Computed values

| crystal | space group | case | method | remark | result |
|---|---|---|---|---|---|
| Mo<sub>3</sub>Al | Pm-3n | bound He–vacancy pair, with the vacancy on the Al site,, He with 12 Mo in its coordination shell, energy to create the vacancy included, uptake from He gas, Al removed to a pure Al reservoir | PBEsol on rescaled r2SCAN geometries | not checked against measurements | heat of solution without zero-point correction 6.03 eV; energy of dissolution (r2SCAN ZPVE included) 6.09 eV |
| single-electron reduction [WO<sub>2</sub>Cl<sub>2</sub>(H<sub>2</sub>O)<sub>2</sub>] → [WOCl<sub>2</sub>(OH)<sub>2</sub>(H<sub>2</sub>O)]⁻ in aqueous solution | - | - | PBE0-D3(BJ)/SMD//B3LYP-D4 with no outer waters and a literature proton hydration energy | the same calculation in ωB97M-V/SMD missed its lab check; the method's mean absolute error on like measurements is 0.38 V | E° vs SHE -0.08 V |
| clean (110) surface of RuO<sub>2</sub> | - | reaction H2 → H* + H* (dissociative adsorption), 1.18 nm² supercell | transition-state theory on rev-vdW-DF2//r2SCAN+rVV10 | r2SCAN+rVV10 missed its lab check on barriers; its electronic state is in doubt; r2SCAN+rVV10's magnetism here may be an artefact | log10[k(300 °C)/s⁻¹], starting from the adsorbed state 9.8; log10[k(400 °C)/s⁻¹], starting from the adsorbed state 10.2 |
| β-Si<sub>3</sub>N<sub>4</sub>(0001) surface with 6.0 NH<sub>2</sub>/nm² and 6.0 NH/nm² | - | reaction N-H* + Mn(EtCp)2 → N-Mn(EtCp)* + EtCpH (first ligand exchange), 1.50 nm² supercell | HSE06-D3(BJ)//r2SCAN+rVV10 | r2SCAN+rVV10 missed its lab check on barriers; a higher saddle may lie on the way; a spin crossing wasn't calculated | activation energy with respect to the adsorbed reactant 0.85 eV; reverse reaction barrier relative to the adsorbed product state 0.34 eV |
| hydroxylated monoclinic ZrO2(-111), with 4.5 bridging OH per nm² | - | surface Zr atom (bonded to 6 O and H; 1.8 Å below the adsorbate-free surface's top heavy atom) beside intact adsorbed SiH2(NEt2)2, coverage 0.75 per nm² | HSE06 ΔSCF on r2SCAN+rVV10 geometries | its lab check passed, but had no case like this; a bond of the surface opens; less sure for a transition metal in a compound | Zr 3d5/2 BE shift from the substrate signal 0.10 eV |
| rutile tin dioxide | - | Cu interstitial, q = +2, 1 unpaired spin, defect density 1e20 cm⁻³, without phonon-carrier scattering | PBEsol (partly with r2SCAN force constants) + T-matrix and Boltzmann transport | the same calculation in r2SCAN missed its lab check on dopants that give free carriers; the defect's scattering is probably a little low; leaves out scattering by the defect's spin or reorientation | in-plane (⊥ c) lattice thermal conductivity at room temperature 20.9 W m⁻¹ K⁻¹; c-axis lattice thermal conductivity κ<sub>L</sub> at room temperature 30.4 W m⁻¹ K⁻¹ |
| 2H-MoSe2 (P63/mmc) with Te on 6.25% of the Se sites (2.0×10²¹ cm⁻³) | - | bulk layered crystal, periodic array of neutral dopants, at the undoped r2SCAN+rVV10 lattice, no spin-orbit coupling | r2SCAN on r2SCAN+rVV10 geometries | not checked against measurements | ΔE<sub>V</sub> on doping (host-core aligned) 0.022 eV; Bloch spectral weight of the VB edge 98 %; Te contribution to the valence band maximum 1.2 %; doping-induced conduction band edge shift (aligned at the host cores) -0.029 eV; retained spectral weight at the conduction band minimum (CBM) 98 %; Te character at the bottom of the conduction band 4.1 % |
| bare Pt(111) | - | C atom (in CH3In; bonded to 3 H and In) of reacted InMe3 (split into CH3In (on Pt) and 2 × CH3 (on Pt)), coverage 0.94 per nm² | r2SCAN ΔSCF on r2SCAN+rVV10 geometries | not checked against measurements; other products may be lower; a charge-transfer final state, so the main line may lie higher | work-function-corrected C 1s BE shift (adsorbate-free surface Φ added) relative to C coordinated to 3 H and one In in trimethylindium (TMI) vapor 0.08 eV; final-state (screening) part of the C 1s shift (relative to C bonded to 3 H and In in gaseous InMe3, after adding the adsorbate-free surface's work function) -2.04 eV |